compound, case, functional, remark, net growth per cycle (GPC) of Ir at 200 °C [atoms/nm²], net growth per cycle (GPC) of Ir at 300 °C [atoms/nm²], net growth per cycle (GPC) of Ir at 400 °C [atoms/nm²]
Ir growth on Ir(111) by thermal ALD with alternating pulses of Ir(C2H4)2(acac) and H2, "doses: 10 Pa for 2 s then 100 Pa for 10 s, with 5 s purges, acac: acetylacetonate", a mean-field microkinetic model on r2SCAN+rVV10//rev-vdW-DF2 (worse than guessing on published processes), "this model missed its lab check; the model has no sink for the precursor's carbon, so any that stays limits growth; self-limited growth", 0.70, 1.5, 1.8